First-principles data

* Pb<sub>7</sub>S<sub>3</sub>Se<sub>4</sub> (C2/m, No. 12): r2SCAN meta-GGA formation energy from the elements -0.7 eV atom⁻¹
* δ-Al<sub>3</sub>Ni<sub>2</sub>: DFT-LDA (remark: doubtful: it includes the strain energy of another functional's geometry) formation energy from the elements -0.7 eV atom⁻¹; vs lab value: formation enthalpy -67.5 kcal/mol (298 K)
* Mg3La3PdAu2 (P-62m): MACE-MPA-0 (machine-learned potential) formation energy from the elements -0.7 eV atom⁻¹
* TaTiCo<sub>4</sub>Al<sub>10</sub> (C2/m, No. 12): r2SCAN+rVV10 formation energy from the elements -0.1 eV atom⁻¹
* ZnCu4NiSe8 (R3m): WC (remark: doubtful: it includes the strain energy of another functional's geometry) formation energy from the elements 0.0 eV atom⁻¹
* KAgReCl<sub>6</sub> (P312, No. 149): AM05 (remark: doubtful: it includes the strain energy of another functional's geometry) formation energy from the elements -0.8 eV atom⁻¹
* ZrCoSi<sub>3</sub> (Cmmm, No. 65): HSE06 hybrid DFT (remark: doubtful: it includes the strain energy of another functional's geometry) formation energy from the elements -0.6 eV atom⁻¹
* Ca<sub>4</sub>Ag<sub>2</sub>AuBi (R-3m, No. 166): DFT (PBEsol) formation energy from the elements -0.6 eV atom⁻¹
* SrY2S3 (P-3m1): DFT (PBEsol) formation energy from the elements -2.2 eV atom⁻¹
* CsRbNbI<sub>6</sub> (F-43m, No. 216): vdW-DF3-opt1 formation energy from the elements -1.3 eV atom⁻¹
* Pd<sub>4</sub>Co<sub>3</sub>NiGe<sub>4</sub> (I-42m, No. 121): DFT (PBEsol) formation energy from the elements -0.4 eV atom⁻¹
* La2Al2Ge (Cmcm): r2SCAN+SOC formation energy from the elements -0.7 eV atom⁻¹
* Sc<sub>4</sub>RuPd<sub>3</sub> (P4/mmm, No. 123): DFT (PBEsol) formation energy from the elements -0.8 eV atom⁻¹
* Sc<sub>4</sub>PtAu<sub>2</sub>Zn (R-3m, No. 166): r2SCAN+SOC (remark: doubtful: it includes the strain energy of another functional's geometry) formation energy from the elements -0.9 eV atom⁻¹
* SrIr<sub>2</sub>In<sub>2</sub> (I4/mmm, No. 139): SevenNet-l3i5 (machine-learned potential) formation energy from the elements -0.3 eV atom⁻¹
* Ca<sub>2</sub>RhAl<sub>3</sub> (P6<sub>3</sub>/mmc, No. 194): HSE06 hybrid DFT (remark: doubtful: it includes the strain energy of another functional's geometry) formation energy from the elements -0.6 eV atom⁻¹
* W<sub>2</sub>C<sub>3</sub> (Imm2, No. 44): N12 formation energy from the elements 0.7 eV atom⁻¹
* BaNiSn2 (R-3m): PET-OMat-S (machine-learned potential) formation energy from the elements -0.5 eV atom⁻¹
* Ba2Cu2Cd2S5 (C2/m): optB88-vdW (remark: doubtful: it includes the strain energy of another functional's geometry) formation energy from the elements -1.2 eV atom⁻¹
* NbRhCoGa (F-43m, No. 216): BEEF-vdW (remark: doubtful: it includes the strain energy of another functional's geometry) formation energy from the elements -0.4 eV atom⁻¹
* Au<sub>3</sub>Ag<sub>2</sub>In<sub>2</sub> (C2/m, No. 12): DFT (PBEsol) formation energy from the elements -0.1 eV atom⁻¹
* rock-salt GdP: DFT (PBEsol) formation energy from the elements -1.6 eV atom⁻¹
* MgRh<sub>4</sub>Se<sub>8</sub> (F-43m, No. 216): DFT-LDA (remark: doubtful: it includes the strain energy of another functional's geometry) formation energy from the elements -0.5 eV atom⁻¹
* ZnSnCSe (I212121): DFT-LDA (remark: doubtful: it includes the strain energy of another functional's geometry) formation energy from the elements 0.3 eV atom⁻¹
* Ca3Au2AgIn3 (P-62m): r2SCAN+SOC (remark: doubtful: it includes the strain energy of another functional's geometry) formation energy from the elements -0.7 eV atom⁻¹
* V<sub>4</sub>Pd<sub>3</sub> (P6/mmm, No. 191): mBEEF (remark: doubtful: it includes the strain energy of another functional's geometry) formation energy from the elements -0.1 eV atom⁻¹
* Sn<sub>3</sub>Ge<sub>3</sub>SeS<sub>3</sub>Te<sub>2</sub> (Cm, No. 8): r2SCAN meta-GGA (remark: doubtful: it includes the strain energy of another functional's geometry) formation energy from the elements -0.2 eV atom⁻¹
* Ag<sub>2</sub>BiAlS<sub>4</sub> (Pmn2<sub>1</sub>, No. 31): r2SCAN+D4 formation energy from the elements -0.6 eV atom⁻¹
* AgCu<sub>3</sub> (P4/mmm, No. 123): PET-OMAD-S (machine-learned potential) formation energy from the elements 0.1 eV atom⁻¹
* K<sub>2</sub>Po (Fm-3m, No. 225): HSE06 hybrid DFT formation energy from the elements -1.0 eV atom⁻¹
* Au<sub>8</sub>Ag<sub>3</sub>Al<sub>2</sub> (Cmmm, No. 65): HSE06 hybrid DFT (remark: doubtful: it includes the strain energy of another functional's geometry) formation energy from the elements -0.1 eV atom⁻¹
* VNiGe (P2<sub>1</sub>/m, No. 11): r2SCAN+rVV10 formation energy from the elements -0.3 eV atom⁻¹